DFT results

transition-state theory on rev-vdW-DF2//r2SCAN+rVV10 (no better than guessing on published processes) predicts that the initial uptake of HfCl4 after the inhibitor (dimethylamino)trimethylsilane (100 Pa; a full layer wherever it stays) on disordered RuO2 layer on Ru(0001), with 3.8 OH per nm² (a model of ruthenium's native oxide) versus amorphous SiO2 with 4.1 OH per nm² (precursor at 10 Pa) (remark: this method missed its lab check on sticking probabilities; first steps on ideal surfaces, not a film's selectivity; one patch of a glass that a learned potential made; the slab has a lower form; this approach missed its lab check on selectivity; uptake on SiO2 may be too high; uptake on oxidised Ru is rough) has a log10 of the uptake rate on oxidised Ru over that on SiO2 (150 °C) of 1.2 and a log10 of the uptake rate on oxidised Ru over that on SiO2 (250 °C) of 0.9.
r²SCAN gives N on O's site with added F near the interface of amorphous Al2O3 on amorphous InGaZnO4 (2.5 Å into the amorphous InGaZnO4 from interface 1) (remark: one site in one model; the glass itself may hold the carrier; includes a wider rearrangement of the stack; the same calculation in HSE06 missed its lab check) a transition level above valence band of amorphous InGaZnO4 (+2/+1) of 0.32 eV.
CCSD(T)//ωB97X-D3(BJ) predicts that the electron-impact fragmentation of Si(O)HBr gas into a rearranged Si(O)H⁺ cation and the atomic anion Br⁻ (remark: not checked against measurements) has a thermochemical threshold energy at 0 K of 6.73 eV.
HSE gives a regular Si-Si bond near the SiO$_{2}$/Si(001) interface (model 2) (1.9 Å into the Si from interface 1, at a site bonded to 2 O + 2 Si) (remark: one site in one model; one charge is only metastable; this method missed its lab check) a vertical level above valence band of Si (charge +2 to +1) of -0.03 eV, a relaxation energy after the vertical transition (charge +2 to +1) of 0.13 eV, a vertical level above valence band of Si (charge +1 to +2) of -0.26 eV, a relaxation energy after the vertical transition (charge +1 to +2) of 0.10 eV and a mass-weighted displacement ΔQ between the charge states (+2/+1) of 1.6 amu^½ Å.
HSE predicts that a Si dangling bond (backed by three C) near the interface of SiO2 on the polar faces of 4H-SiC (0.8 Å into the 4H-SiC from interface 1, the Si face, (0001), of 4H-SiC against SiO2, total charge 0, reaction: Si• + HF → Si-F + H) (remark: one path at one site in one model; the released atom ends up bonded, not free; not checked against measurements) has an energy of the initial state relative to the neutral dangling bond alone and HF in the gas of -0.24 eV, an energy of the final state relative to the neutral dangling bond alone and HF in the gas of -1.83 eV and a reaction energy from separated reactants to separated products of 0.09 eV.
ωB97M(2)//PBE0-D3(BJ) gives the gas-phase reaction Sn(iPr)(NMe2)3 + H2O → Sn(iPr)(NMe2)2(OH) + HNMe2 (remark: not checked against measurements; the reactants first form a complex; the barrier from the reactants' complex may be much higher) an activation enthalpy at 298 K (one step, from separated reactants) of 1.0 kJ/mol.
r²SCAN gives the Si adatom on Si-terminated C49 TiSi2(010) (ideal cut, lowest-energy termination) (remark: not checked against measurements; this ideal face wouldn't be stable in equilibrium) a Vineyard attempt frequency (across [100]) of 0.62 THz and a magnitude of the saddle's imaginary frequency (across [100]) of 2.1 THz.
r2SCAN ΔSCF on r2SCAN+rVV10 geometries gives an O atom (in ClMoO2; bonded to Mo; accepting an H bond from N; one of 2 alike) of the adsorbed product of the step N-H* + MoO2Cl2 → N-MoO2Cl* + HCl on NH$_{2}$/H-terminated AlN(10-10) (one NH$_{2}$ on each top-layer Al, one H on each top-layer N) (coverage 1.08 per nm²) (remark: not checked against measurements; the product may have lower forms) a core-level O 1s binding-energy shift (relative to O bonded to Mo in gaseous MoO2Cl2) of -4.08 eV, an initial-state part of the O 1s shift (relative to O bonded to Mo in gaseous MoO2Cl2) of -2.64 eV and a final-state (screening) part of the O 1s shift (relative to O bonded to Mo in gaseous MoO2Cl2) of -1.44 eV.
PBEsol + Boltzmann transport with a constant mean free path gives hexagonal Re$_{2}$N (space group P6$_{3}$/mmc) (r2SCAN structure) (remark: not checked against measurements) a transverse orbital magnetoresistance Δρ/ρ (averaged over three axes, with field times mean free path at 100 T nm) of 1.2 %, a transverse orbital magnetoresistance Δρ/ρ (averaged over three axes, with field times mean free path at 1000 T nm) of 27 %, a longitudinal orbital magnetoresistance Δρ/ρ (averaged over three axes, with field times mean free path at 100 T nm) of 0.27 % and a longitudinal orbital magnetoresistance Δρ/ρ (averaged over three axes, with field times mean free path at 1000 T nm) of 3.8 %.
HSE06-D3(BJ)//r2SCAN+rVV10 with a ωB97M-V cluster correction predicts that the etch step (*C)3SiH + H2O(g) + H2O(g) → (*C)3Si(OH) + H2(g) + H2O(g) (H2O replacing H, with a second H2O as the proton's relay) on 4H-SiC(0001) with a single hydrogen atom chemisorbed on each first-layer Si atom (0.98 nm² cell) (remark: not checked against measurements; on the hexagonally stacked one of this polytype's two terraces) has a co-adsorption energy of both molecules before reaction (negative if bound) of -0.45 eV, a reaction energy (from the separated reactants to the separated products) of -0.90 eV, a reaction energy (from the separated reactants to the adsorbed products, before desorption) of -1.20 eV and a desorption energy of both gaseous products of 0.31 eV.
r²SCAN gives calcium-doped HfO$_{2}$ in the polar Pca2_1 phase, Ca on 6.25% of cation sites with compensating V_O on 3.12% of O sites ((111) film at 0% biaxial strain, one quasi-random Hf30Ca2O62 cell) (remark: not checked against measurements) a lattice constant a of 5.253 Å, a lattice constant b of 5.036 Å and a lattice constant c of 5.104 Å.
LAK on r2SCAN geometries predicts that an In atom (neighbours O at 2.08, 2.15, 2.18, 2.22, 2.31 and 2.37 Å; nearest metal Zn at 3.01 Å; 2.67 Å from the defect) at interstitial H (charge 0; as H on metal; nearest metals Zn at 1.7 Å, In at 2.7 Å, In at 2.9 Å, Zn at 2.9 Å and In at 3.5 Å) in amorphous In-Ga-Zn-O (In:Ga:Zn = 5:1:3) (remark: a learned potential made the glass; the structure isn't a minimum in HSE06; the isotropic part lacks core polarization; this form is never the stable one in HSE06) has an isotropic ¹¹⁵In hyperfine coupling of -76.9 MHz, a principal ¹¹⁵In hyperfine value (smallest in size) of -74.6 MHz, a principal ¹¹⁵In hyperfine value (middle in size) of -77.3 MHz and a principal ¹¹⁵In hyperfine value (largest in size) of -79.0 MHz.
transition-state theory on rev-vdW-DF2//r2SCAN+rVV10 (no better than guessing on published processes) predicts that the initial uptake of MoO2Cl2 after the inhibitor 3-hexyne (100 Pa; a layer with a one-molecule gap in each cell wherever it stays) on bare Co(0001) versus amorphous HfO2 with 6.7 OH per nm² (precursor at 10 Pa) (remark: this method missed its lab check on sticking probabilities; first steps on ideal surfaces, not a film's selectivity; one patch of a glass that a learned potential made; the limits are for a further step that takes 1 s or no time; this approach missed its lab check on selectivity; uptake on Co(0001) may be too high) has a lower limit of log10 of the uptake rate on Co(0001) over that on HfO2 (550 °C) of -3.1 and a upper limit of log10 of the uptake rate on Co(0001) over that on HfO2 (550 °C) of 0.4.
RPA@PBEsol//r2SCAN+rVV10 gives the HF–graphene adsorption complex (freestanding sheet) (coverage 0.77 per nm², intact) (remark: not checked against measurements) an adsorption energy (negative if bound) of -0.07 eV.
RPBE//rev-vdW-DF2 predicts that tetragonal zirconium(II) hydride (remark: not checked against measurements) has a harmonic enthalpy of formation at 298 K (from solid Zr and H2 gas at 1 bar) of -0.452 eV/atom.
r²SCAN gives an O atom (bonded to 2 Ga and 1 Zn at 1.86 to 1.96 Å) in low-density a-InGaZnO$_{4}$ (ρ = 5.24 g/cm³) (defect-free, quenched sample 8) (remark: such values missed their lab check; a learned potential made the glass) a quadrupole coupling C_Q of ¹⁷O of 4.94 MHz and a field-gradient asymmetry η of 0.60.
RPBE//rev-vdW-DF2 gives the reaction Ru(EtCp)* → Ru(cyclo[C(CHCH3)CHCHCHCH])* + H* on Ru/Si-terminated CsCl-type RuSi(110) an activation barrier from the adsorbed reactant of 1.28 eV.
B2GP-PLYP-D3(BJ)//ωB97X-D3(BJ) gives gaseous Ru(C6H6)(C4H6) (name: (benzene)(butadiene)ruthenium) (remark: not checked against measurements) a vertical ionization energy of 7.18 eV and an adiabatic ionization energy of 6.63 eV.
ωB97M-V//ωB97X-D3(BJ) gives the gas-phase dissociation Ir(hfac)(C2H4) → Ir(C2H4) + hfac (hfac: hexafluoroacetylacetonato) (remark: not checked against measurements) a bond dissociation energy at 0 K of 3.91 eV.
HSE06 on r2SCAN geometries gives an O atom (bonded to 1 In, 1 Ga and 1 Zn; 2.72 Å from the defect) at an O vacancy holding one H (charge -1; as H on metal; the missing O was bonded to 1 Ga and 2 Zn; nearest metals Ga at 1.9 Å, Zn at 2.0 Å, Zn at 2.5 Å, Zn at 3.5 Å and Zn at 3.6 Å) in amorphous In-Ga-Zn oxide (In:Ga:Zn = 1:1:4) (remark: such values missed their lab check; a learned potential made the glass; metals trap two of the electrons, and in HSE06 such forms are almost never as stable as charge +1; includes a lasting rearrangement of the glass) a quadrupole coupling C_Q of ¹⁷O of 5.48 MHz.
a collision-limit estimate on r2SCAN-D4//PBE0-D3(BJ) predicts that the gas-phase reaction Sn(NHMe)4 → Sn(NHMe)3 + NHMe (remark: not checked against measurements) has a log10 of an upper bound on the high-pressure rate constant in s⁻¹ (200 °C) of -4.9, a log10 of an upper bound on the high-pressure rate constant in s⁻¹ (300 °C) of -0.7 and a log10 of an upper bound on the high-pressure rate constant in s⁻¹ (400 °C) of 2.3.
HSE predicts that the $\mathrm{V_{O}}$-$\mathrm{V_{O}}$ associate in hexagonal lanthanum(III) oxide (space group P-3m1) (charge -3, spin 3/2, on the O site with 4 La at a mean 2.39 Å and the O site with 4 La at a mean 2.39 Å, about C2h symmetry, nucleus: La with 6 O at 2.37 to 2.84 Å, 3.72 Å from the atom with the most spin, mean of 4 alike) (remark: hardly checked against measurements for such a metal; the ground state is unsure; the orbital term is left out, and may be large; the isotropic part lacks core polarization) has an isotropic ¹³⁹La hyperfine coupling a of 12.7 MHz and an axial ¹³⁹La hyperfine coupling b (A∥ = a + 2b) of -3.67 MHz.
ωB97M-V without VV10//ωB97X-D3(BJ) predicts that gaseous NCl2 (name: nitrogen dichloride) has a dipole moment of 0.74 D.
PBEsol ΔSCF on r2SCAN geometries gives the $\mathrm{N_{O}}$ defect in orthorhombic disilicon dinitride oxide (space group Cmc2$_{1}$) (charge -1, atom: O with 2 Si at 1.63 Å, 3.4 Å from the defect) (remark: such values missed their lab check) a core-level O 1s binding-energy shift (relative to the perfect crystal) of -0.66 eV.